Calculations on the B_Al–V_N pair in wurtzite aluminium nitride (charge 0, spin 1/2, about Cs symmetry, nucleus: B with 3 N at 1.60 to 1.62 Å, part of the defect and with the most spin) with HSE (remark: in a test radical the isotropic part was over 25% off the all-electron value) yield a principal ¹¹B hyperfine value (smallest in size) of 173 MHz, a principal ¹¹B hyperfine value (middle in size) of 174 MHz, a principal ¹¹B hyperfine value (largest in size) of 265 MHz and a core-polarization part of the isotropic ¹¹B hyperfine coupling of -39.1 MHz.
With LAK on r²SCAN geometries, we obtain for an In atom (bonded to 6 O; 2.65 Å from the defect) at interstitial H (charge +1; as a hydroxyl; nearest metals Zn at 2.5 Å, In at 2.6 Å, In at 2.6 Å, In at 2.7 Å and In at 3.1 Å) in non-crystalline In-Zn oxide of metal composition In:Zn = 1:1 (remark: such values missed their lab check, which had only other elements; a learned potential made the glass; includes a lasting rearrangement of the glass) a quadrupole coupling C_Q of ¹¹⁵In of -161 MHz.
Calculations on substitutional P on the S site at the S-core 30° Shockley partial in zinc monosulfide (ZnS) in F-43m (Burgers vector 1/6⟨112⟩, line along ⟨110⟩, glide plane (111), core structure: glide set, unreconstructed, one defect per 15.2 Å of line) with HSE06 on r²SCAN geometries (remark: not checked against measurements; includes the potential of a charged line, which depends on the cell) yield a transition level above the bulk valence band (+1/-1, at the core) of 2.43 eV.
With GGA-PBEsol, we obtain for the band of the Si-C stretch of CH2 bonded to C and Si (mixed with the symmetric Si-O stretch of O bonded to two Si; skeletal bend at Si bonded to C, two Cl and O; one mode per cell) at the reacting site after the step O-H* + Si(nPr)Cl3 → O-Si(nPr)Cl2* + HCl on α-cristobalite SiO2(101) with 4.9 single silanols per nm² (1.6 nm² cell) (remark: not checked against measurements; the product may have lower forms) an infrared intensity (per cell, field normal to the surface) of 0.0 km/mol.
With r²SCAN+rVV10, we obtain for the ligand transfer F* + Al(CH3)3 → CH3* + AlF(CH3)2, which hands CH3 to the added Zn atom (originally bonded to 5 F) on ZnF2(110) with one added ZnF2 unit (surface unit cell of 1.65 nm²) (remark: not checked against measurements; a surface atom is also pulled from its site) a reaction energy (from the separated reactants to the separated products) of -0.75 eV, a reaction energy (from the separated reactants to the adsorbed products, before desorption) of -2.98 eV and a desorption energy of the gaseous product of 2.23 eV.
With r²SCAN, we obtain for the B_Ga–Ca_Ga pair in wurtzite gallium mononitride (charge 0, Cs symmetry, local vibrational mode: the 5th highest of 9, mostly of atoms other than the defect's B, in a phonon gap) (remark: its lab check passed, but had no case like this) a harmonic wavenumber of 503 cm-1.
With r²SCAN+rVV10 on rev-vdW-DF2 geometries, we obtain for an ordered monolayer of the phosphonic acid C6H7O3P (R-PO(OH)2 → RPO3H* + H*, R = phenyl, H* on a surface anion) on bare tetragonal SrTiO3(001), TiO2-ended (molecular coverage 2.2 nm⁻², 2 per periodic cell) (remark: this kind of calculation missed its lab check; such changes were mostly too negative) a change in work function on coating (the step in the vacuum level, with no band bending) of -0.76 eV.
With r²SCAN, we obtain for rutile GeO2 (P42/mnm) with Nb on 2.08% of the Ge sites (7.5×10²⁰ cm⁻³) (periodic array of neutral dopants, at the undoped r2SCAN lattice, no spin-orbit coupling) (remark: not checked against measurements) a share of the conduction band edge on Nb of 0.5 % and a spin splitting of the conduction band edge (minority minus majority) of 0.003 eV.